When the SrTaF7(10-1) surface in P2_1/m, No. 11 (top layer F, then 2 F) is calculated with r²SCAN, the surface energy is 0.4 J m-2. We ran r²SCAN on Sr5Ir3O12 in P-62m, No. 189 and found that its shortest Ir–O distance is 1.95 Å and its shortest Sr–O distance is 2.49 Å. We ran r²SCAN on the TmMn2(10-11) surface in P6_3/mmc, No. 194 (top layer half a plane of Mn, then Mn and TmMn) and found that its work function φ is 3.5 eV. We ran r2SCAN+rVV10 on a neutral Va_H center in C3H5NO2SZn in P2_12_12_1, No. 19 (4a position, fractional coordinates 0.16, 0.82, 0.94, hydrogen-rich environment) and found that its defect formation energy (no ionic relaxation) is 2.02 eV and its total moment difference (final − initial) is 1 Bohr magnetons. We ran r²SCAN on the niobium monosulfide(0001) surface in P-6m2, No. 187 (top layer Nb, then S) and found that its work function φ is 4.4 eV. When the D022 NbGa3(101) surface (top layer Ga, then Nb) is calculated with r²SCAN, the work function φ is 4.5 eV. We ran DD-RSH-CAM on an Au_i center in sinoite (disilicon dinitride oxide) (remark: further charges may be stable) and found that its PL band width W(300 K) for hole capture by the 0 state is 0.68 eV. When an Al_Ge center in gamma-Sr2GeSe4 is calculated with r2SCAN+rVV10 with HSE06 band edges, the number of singly occupied orbitals in the +1 charge state is 0.00, the number of singly occupied orbitals in the 0 charge state is 1 and the number of singly occupied orbitals in the -1 charge state is 0.00. We ran HSE on a substitutional Ce impurity at the Ag site in monoclinic Ag2 Al2 S1 Se3 in C2 and found that its (+2/+1) CTL above the VBM is 1.85 eV, its (+2/+1) CTL below the CBM is 0.65 eV, its (+1/0) CTL above the VBM is 2.23 eV and its (+1/0) CTL below the CBM is 0.27 eV. We ran r²SCAN on the BaP8(001) surface in P-1, No. 2 (top layer P, then P and BaP) and found that its surface energy is 0.5 J m-2. When the (111) surface of UReC2 in Pnma (ending in C (out of UC) over U, Re, C, Re, U (out of UC) and 4 C) is calculated with r²SCAN, the surface energy is 2.0 J m-2. When a S_Ga center in defect chalcopyrite zinc thiogallate in I-4, No. 82 (growth environment most conducive to this defect, lattice site 2c (0, 0.5, 0.25)) is calculated with r2SCAN with HSE06 band edges (remark: further charges may be stable), the charge-state +3 formation energy (EF at the VB maximum) is 1.32 eV, the charge-state +2 formation energy (EF at the VB maximum) is 1.36 eV, the charge-state +1 formation energy (EF at the VB maximum) is 1.54 eV, the charge-state 0 formation energy (EF at the VB maximum) is 2.60 eV, the charge-state -1 formation energy (EF at the VB maximum) is 4.42 eV and the charge-state -2 formation energy (EF at the VB maximum) is 7.31 eV. When O_F–Y_Ca in calcium fluoride in Fm-3m, No. 225 is calculated with PBE0 (remark: the host may rearrange around O_F–Y_Ca(-2); the host may rearrange around Y_Ca(-1)), the complex binding energy (energy released on pairing) for O_F[-1] + Y_Ca[-1] -> (O_F-Y_Ca)[-2] is 0.03 eV. We ran HSE on the (100) surface of BaGe(AsO4)2 in C2/m (ending in O over O and As, from the bulk band edges) and found that its VBM depth below vacuum is 10.0 eV. We ran r²SCAN on Ge on Al's site next to Ti on Al's site in α-Al2O3 in R-3c and found that its (+2/+1) CTL above the VBM is 3.15 eV, its (+1/-1) CTL above the VBM is 4.73 eV and its (-1/-2) CTL above the VBM is 5.98 eV. When the (110) surface of Cu2In2SeS3 in C2 (ending in Cu over S, from the bulk band edges) is calculated with r²SCAN, the VBM depth below vacuum is 5.3 eV.